DFT results

Mg3(AsO4)2 in P21/c; r2SCAN; elastic stiffness constant C11: 189 GPa; elastic stiffness constant C12: 51.8 GPa; elastic stiffness constant C13: 61.7 GPa; elastic stiffness constant C22: 121 GPa; elastic stiffness constant C23: 27.2 GPa; elastic stiffness constant C33: 105 GPa
SrVSi2O7 in Cmcm; r²SCAN+U; elastic stiffness constant C44: 35.4 GPa; elastic stiffness constant C55: 79.4 GPa; elastic stiffness constant C66: 23.3 GPa
AuLa2Ge3 in C2/m; r2SCAN; elastic stiffness constant C46: 15.9 GPa
Bi2GeS4 in Pnma; r²SCAN+rVV10; elastic stiffness constant C44: 24.8 GPa; elastic stiffness constant C55: 14.7 GPa; elastic stiffness constant C66: 12.4 GPa
Sc4AsTe2Se in P2/m; r2SCAN; elastic stiffness constant C11: 135 GPa; elastic stiffness constant C12: 40.9 GPa; elastic stiffness constant C13: 51.3 GPa; elastic stiffness constant C22: 137 GPa; elastic stiffness constant C23: 52.3 GPa; elastic stiffness constant C33: 128 GPa
MnWN2 in Pbcm; r2SCAN; elastic stiffness constant C44: 70.8 GPa; elastic stiffness constant C55: 61.6 GPa; elastic stiffness constant C66: 190 GPa
Au2Pd2Mo in P-3m1; r2SCAN; elastic stiffness constant C11: 250 GPa; elastic stiffness constant C12: 209 GPa; elastic stiffness constant C13: 113 GPa; elastic stiffness constant C33: 232 GPa; elastic stiffness constant C44: 22.4 GPa; elastic stiffness constant C14: -6.6 GPa
V3TiO8 in Cc; r²SCAN+U; elastic stiffness constant C46: -5.0 GPa
elpasolite-type N2H8NaInF6; r2SCAN; elastic stiffness constant C11: 105 GPa; elastic stiffness constant C12: 23.4 GPa; elastic stiffness constant C44: 16.4 GPa
BiSr4O7 in P21; r2SCAN; elastic stiffness constant C46: 8.6 GPa
La3Pt2Ge3 in Cmcm; r2SCAN; elastic stiffness constant C44: 44.9 GPa; elastic stiffness constant C55: 46.2 GPa; elastic stiffness constant C66: 36.1 GPa
CrMnSbF6 in C2/c; r²SCAN+U; elastic stiffness constant C11: 47.8 GPa; elastic stiffness constant C12: 42.4 GPa; elastic stiffness constant C13: 35.3 GPa; elastic stiffness constant C22: 119 GPa; elastic stiffness constant C23: 60.4 GPa; elastic stiffness constant C33: 59.6 GPa
NbAsSe5 in P21/m; r²SCAN+rVV10; elastic stiffness constant C46: 5.0 GPa
La3GeTe2 in Immm; r²SCAN+rVV10; elastic stiffness constant C44: 21.1 GPa; elastic stiffness constant C55: 63.6 GPa; elastic stiffness constant C66: 20.9 GPa
Ta4NbIn in C2/m; r2SCAN; elastic stiffness constant C46: -1.1 GPa
FePS in Pmn21; r2SCAN; elastic stiffness constant C11: 217 GPa; elastic stiffness constant C12: 33.9 GPa; elastic stiffness constant C13: 114 GPa; elastic stiffness constant C22: 419 GPa; elastic stiffness constant C23: 60.7 GPa; elastic stiffness constant C33: 345 GPa
Au3Ag4Mg2 in C2/m; r2SCAN; elastic stiffness constant C11: 145 GPa; elastic stiffness constant C12: 91.7 GPa; elastic stiffness constant C13: 75.9 GPa; elastic stiffness constant C22: 131 GPa; elastic stiffness constant C23: 99.3 GPa; elastic stiffness constant C33: 144 GPa
Ga2PtSr2 in C2/m; r2SCAN; elastic stiffness constant C44: 25.3 GPa; elastic stiffness constant C55: 23.7 GPa; elastic stiffness constant C66: 19.4 GPa; elastic stiffness constant C15: -6.4 GPa; elastic stiffness constant C25: -5.9 GPa; elastic stiffness constant C35: -10.2 GPa
Ba2TiS4 in P21/c; r²SCAN+rVV10; elastic stiffness constant C11: 50.4 GPa; elastic stiffness constant C12: 32.9 GPa; elastic stiffness constant C13: 27.1 GPa; elastic stiffness constant C22: 61.1 GPa; elastic stiffness constant C23: 27.2 GPa; elastic stiffness constant C33: 76.5 GPa
Pr2B5 in C2/c; r2SCAN; elastic stiffness constant C44: 101 GPa; elastic stiffness constant C55: 95.5 GPa; elastic stiffness constant C66: 37.1 GPa; elastic stiffness constant C15: 57.5 GPa; elastic stiffness constant C25: -9.1 GPa; elastic stiffness constant C35: -26.6 GPa
Au4Ag4Sb in I4/mmm; r2SCAN; elastic stiffness constant C11: 161 GPa; elastic stiffness constant C12: 85.4 GPa; elastic stiffness constant C13: 98.7 GPa; elastic stiffness constant C33: 132 GPa; elastic stiffness constant C44: 24.8 GPa; elastic stiffness constant C66: 7.4 GPa
Ca(H2PO4)2·H2O in P-1; r²SCAN+rVV10; elastic stiffness constant C45: -3.6 GPa; elastic stiffness constant C46: 3.3 GPa; elastic stiffness constant C56: -5.7 GPa
Mg3IrIn in P21/m; r2SCAN; elastic stiffness constant C11: 84.1 GPa; elastic stiffness constant C12: 64.9 GPa; elastic stiffness constant C13: 57.8 GPa; elastic stiffness constant C22: 154 GPa; elastic stiffness constant C23: 53.1 GPa; elastic stiffness constant C33: 111 GPa
HfTa5C4 in C2/m; r2SCAN; elastic stiffness constant C44: 157 GPa; elastic stiffness constant C55: 99.8 GPa; elastic stiffness constant C66: 129 GPa; elastic stiffness constant C15: -9.1 GPa; elastic stiffness constant C25: -4.0 GPa; elastic stiffness constant C35: 18.7 GPa
V9S8 in P1; r2SCAN; elastic stiffness constant C24: 8.1 GPa; elastic stiffness constant C25: -2.5 GPa; elastic stiffness constant C26: -2.0 GPa; elastic stiffness constant C34: -4.7 GPa; elastic stiffness constant C35: -6.1 GPa; elastic stiffness constant C36: -2.5 GPa
C18H32O22Y2 in P-1; r²SCAN+rVV10; elastic stiffness constant C44: 18.7 GPa; elastic stiffness constant C55: 11.9 GPa; elastic stiffness constant C66: 15.0 GPa; elastic stiffness constant C14: 0.7 GPa; elastic stiffness constant C15: -5.8 GPa; elastic stiffness constant C16: -3.2 GPa
Sc8CO3S3 in R-3m; r2SCAN; elastic stiffness constant C11: 241 GPa; elastic stiffness constant C12: 69.6 GPa; elastic stiffness constant C13: 69.6 GPa; elastic stiffness constant C33: 223 GPa; elastic stiffness constant C44: 87.1 GPa; elastic stiffness constant C14: -7.1 GPa
YTaIr2Al in I-4m2; r2SCAN (remark: elastically unstable); elastic stiffness constant C11: 160 GPa; elastic stiffness constant C12: 184 GPa; elastic stiffness constant C13: 150 GPa; elastic stiffness constant C33: 250 GPa; elastic stiffness constant C44: 28.1 GPa; elastic stiffness constant C66: 54.6 GPa
Sc3FeB7 in Cmcm; r2SCAN; elastic stiffness constant C11: 443 GPa; elastic stiffness constant C12: 80.9 GPa; elastic stiffness constant C13: 72.2 GPa; elastic stiffness constant C22: 398 GPa; elastic stiffness constant C23: 87.2 GPa; elastic stiffness constant C33: 486 GPa
Cr2NbV3P6O24 in P1; r²SCAN+U; elastic stiffness constant C44: 59.2 GPa; elastic stiffness constant C55: 60.9 GPa; elastic stiffness constant C66: 57.7 GPa; elastic stiffness constant C14: 3.5 GPa; elastic stiffness constant C15: -13.2 GPa; elastic stiffness constant C16: -2.5 GPa
Ni2TaTe3 in P21/m; r²SCAN+rVV10; elastic stiffness constant C44: 33.0 GPa; elastic stiffness constant C55: 21.4 GPa; elastic stiffness constant C66: 14.8 GPa; elastic stiffness constant C15: 5.4 GPa; elastic stiffness constant C25: 6.8 GPa; elastic stiffness constant C35: 27.2 GPa
Zr5O2N5 in C2/m; r2SCAN; elastic stiffness constant C44: 65.5 GPa; elastic stiffness constant C55: 134 GPa; elastic stiffness constant C66: 167 GPa; elastic stiffness constant C15: -24.1 GPa; elastic stiffness constant C25: -7.6 GPa; elastic stiffness constant C35: 0.7 GPa